With r²SCAN, we obtain for Li2GeO3 (space group Cmc21, orthorhombic) a density of 3.53 g/cm³, an energy above competing phases of 5 meV/atom and a cohesive energy of 4.72 eV/atom. Experimentally, Li2GeO3 (Cmc21) has a density of 3.5 g/cm³ (single crystal, 293 K, ultrasonic velocity). Calculations on SrOsO4(OH)2 (space group P1, triclinic) with r²SCAN yield a density of 4.41 g/cm³, an energy above competing phases of 23 meV/atom and a cohesive energy of 4.65 eV/atom.